Crystal & Case & Functional & Remark & Transverse orbital magnetoresistance Δρ/ρ at Bλ = 100 T nm (averaged over three axes) [%] & Transverse orbital magnetoresistance Δρ/ρ at Bλ = 1000 T nm (averaged over three axes) [%] & Longitudinal orbital magnetoresistance Δρ/ρ at Bℓ = 100 T nm, averaged over three axes [%] & Longitudinal orbital magnetoresistance Δρ/ρ at Bℓ = 1000 T nm, averaged over three axes [%] \\
\hline
γ-CuBe & relaxed using the r2SCAN functional & LAK + Boltzmann transport with a constant mean free path & not checked against measurements & 0.27 & 9.5 & 0.089 & 5.0 \\
Cr3Si-type Mo3Pt & relaxed using the r2SCAN functional & PBEsol + Boltzmann transport with a constant mean free path & not checked against measurements; the lattice has imaginary phonons at 295 K in one or more functionals & 4.2 & 73 & 1.5 & 19 \\